DFT results

At the r2SCAN+rVV10 level, a neutral vacant antimony site in orthorhombic ordered Sb2Se1.5S1.5 [Pmc2_1, orthorhombic] (Sb-rich growth, Wyckoff site 2b at x = 0.5, y = 0.42, z = 0.94) shows a formation energy without structural relaxation of 3.85 eV and a total magnetic moment change ΔM of 1 μ_B.

At the r2SCAN level, a neutral vacant ruthenium site in tetragonal Co2RuGa3 [P4/mmm, tetragonal] (in the ruthenium-rich limit) shows a formation energy without structural relaxation of 0.88 eV and a total magnetic moment change ΔM of 0.0 μ_B.

According to r2SCAN, a neutral vacant calcium site in monoclinic Ca2RuIrO6 [C2/m, monoclinic] (in the calcium-rich limit) has a formation energy without structural relaxation of 7.38 eV and a total magnetic moment change ΔM of 0.2 μ_B.

According to r2SCAN+rVV10, a neutral vacant indium site in chalcopyrite In0.5Al0.5As (in the indium-rich limit) has a formation energy without structural relaxation of 4.31 eV and a total magnetic moment change ΔM of 3 μ_B.

At the r2SCAN level, a neutral vacant copper site in hexagonal AgCuGa2O4 [P-6m2, hexagonal] (in the copper-rich limit) shows a formation energy without structural relaxation of 1.15 eV.

According to r2SCAN+U, a neutral vacant oxygen site in tetragonal BaNd2Mn2O7 [I4/mmm, tetragonal] (O-rich growth, Wyckoff site 2b at x = 0, y = 0, z = 0.5) has a formation energy without structural relaxation of 4.50 eV and a change in the non-4f part of the net moment of 2 μ_B.

According to r2SCAN, a neutral vacant sulfur site in rhombohedral Co3Sn2S2 [R-3m, rhombohedral] (in the sulfur-rich limit) has a formation energy without structural relaxation of 2.88 eV and a total magnetic moment change ΔM of 0.1 μ_B.

At the r2SCAN level, a neutral vacant rhodium site in orthorhombic CaRhO3 [Cmcm, orthorhombic] (in the rhodium-rich limit) shows a formation energy without structural relaxation of 7.17 eV and a total magnetic moment change ΔM of 3 μ_B.

According to r2SCAN, a neutral vacant germanium site in orthorhombic ordered TiGe0.5Si1.5 [Pmmn, orthorhombic] (in the germanium-rich limit) (remark: ends as Si on Ge's site beside a vacancy of Si) has a formation energy without structural relaxation of 1.44 eV and a total magnetic moment change ΔM of 0.0 μ_B.

According to r2SCAN, a neutral vacant calcium site in orthorhombic SrCaGe [Pnma, orthorhombic] (in the calcium-rich limit) has a formation energy without structural relaxation of 3.08 eV.

According to r2SCAN, a neutral vacant silicon site in orthorhombic ErSi [Cmcm, orthorhombic] (in the silicon-rich limit) has a formation energy without structural relaxation of 2.79 eV.

At the r2SCAN level, a neutral vacant strontium site in rhombohedral SrRu2O8 [R-3, rhombohedral] (in the strontium-rich limit) shows a formation energy without structural relaxation of 8.19 eV and a total magnetic moment change ΔM of -2 μ_B.

At the r2SCAN+rVV10 level, a neutral vacant selenium site in hexagonal WSeS [P-6m2, hexagonal] (in the selenium-rich limit) shows a formation energy without structural relaxation of 3.07 eV and a total magnetic moment change ΔM of 0.0 μ_B.

At the r2SCAN level, a neutral vacant nickel site in monoclinic ordered NiGe0.25Si0.75 [P2_1/m, monoclinic] (2e site (0.01, 0.25, 0.59), under Ni-rich conditions) shows a formation energy without structural relaxation of 2.02 eV and a total magnetic moment change ΔM of 0.0 μ_B.

According to r2SCAN, a neutral vacant barium site in tetragonal BaCuTeF [P4/nmm, tetragonal] (in the barium-rich limit) has a formation energy without structural relaxation of 5.82 eV and a total magnetic moment change ΔM of 0.0 μ_B.

According to r2SCAN, a neutral vacant barium site in cubic Ba2LuTaO6 [Fm-3m, cubic] (in the barium-rich limit) has a formation energy without structural relaxation of 10.39 eV and a total magnetic moment change ΔM of 0.0 μ_B.

At the r2SCAN+rVV10 level, a neutral vacant fluorine site in triclinic NbSbF10 [P-1, triclinic] (Wyckoff position 2i (0.48, 0.7, 0.52), F-rich limit) shows a formation energy without structural relaxation of 4.21 eV and a total magnetic moment change ΔM of 1 μ_B.

According to r2SCAN, a neutral vacant strontium site in tetragonal Sr2Bi2Ti2OF2 [I4/mmm, tetragonal] (in the strontium-rich limit) has a formation energy without structural relaxation of 4.26 eV and a total magnetic moment change ΔM of 0.0 μ_B.

At the r2SCAN level, a neutral vacant aluminum site in tetragonal Ni15CuAl4 [P4/mmm, tetragonal] (2h site at (0.5, 0.5, 0.2), Al-rich conditions) shows a formation energy without structural relaxation of 3.62 eV and a total magnetic moment change ΔM of 1.5 μ_B.

At the r2SCAN level, a neutral vacant manganese site in tetragonal Ti5Mn4Au [P4/mmm, tetragonal] (2h site at (0.5, 0.5, 0.29), Mn-rich conditions) shows a formation energy without structural relaxation of 1.48 eV and a total magnetic moment change ΔM of 0.3 μ_B.

According to r2SCAN, a neutral vacant magnesium site in hexagonal YMgZn [P-62m, hexagonal] (in the magnesium-rich limit) (remark: ends as Zn on Mg's site beside a vacancy of Zn) has a formation energy without structural relaxation of 1.83 eV.

At the r2SCAN level, a neutral vacant fluorine site in monoclinic Ba7In2Se6F8 [C2/m, monoclinic] (Wyckoff position 4i (0.38, 0, 0.84), F-rich limit) shows a formation energy without structural relaxation of 5.75 eV.

According to r2SCAN+rVV10, a neutral vacant tellurium site in tetragonal CuBe2GaTe4 [I-42m, tetragonal] (in the tellurium-rich limit) has a formation energy without structural relaxation of 4.33 eV and a total magnetic moment change ΔM of 0.0 μ_B.

At the r2SCAN level, a neutral vacant phosphorus site in orthorhombic CuInO(PO4) [Pnma, orthorhombic] (in the phosphorus-rich limit) shows a formation energy without structural relaxation of 16.10 eV and a total magnetic moment change ΔM of 3 μ_B.

At the r2SCAN level, a neutral vacant aluminum site in 2H-AgAlO2 (in the aluminum-rich limit) shows a formation energy without structural relaxation of 12.94 eV and a total magnetic moment change ΔM of 3 μ_B.

At the r2SCAN level, a neutral vacant strontium site in monoclinic SrIrO4 [C2/c, monoclinic] (in the strontium-rich limit) shows a formation energy without structural relaxation of 9.44 eV and a total magnetic moment change ΔM of 0.0 μ_B.

According to r2SCAN, a neutral vacant aluminum site in rhombohedral AlF3 (in the aluminum-rich limit) has a formation energy without structural relaxation of 19.86 eV and a total magnetic moment change ΔM of 3 μ_B.

At the r2SCAN level, a neutral vacant oxygen site in B-V2O5 (8f site at (0.11, 0.44, 0.98), O-rich conditions) shows a formation energy without structural relaxation of 3.76 eV.

According to r2SCAN, a neutral vacant aluminum site in tetragonal Al2GeS [I-42d, tetragonal] (in the aluminum-rich limit) has a formation energy without structural relaxation of 3.08 eV.

According to r2SCAN, a neutral vacant strontium site in tetragonal SrPdSi3 [I4mm, tetragonal] (in the strontium-rich limit) has a formation energy without structural relaxation of 3.78 eV and a total magnetic moment change ΔM of 0.0 μ_B.

At the r2SCAN level, a neutral Al vacancy in Al4SiO8 [C2/m] (site 4i at 0.46 0 0.28, Al-rich) shows a formation energy without structural relaxation of 13.16 eV and a total magnetic moment change ΔM of 3 μ_B.

According to r2SCAN, a neutral vacant oxygen site in orthorhombic Bi2O2S [Pnnm, orthorhombic] (in the oxygen-rich limit) has a formation energy without structural relaxation of 3.70 eV and a total magnetic moment change ΔM of 0.0 μ_B.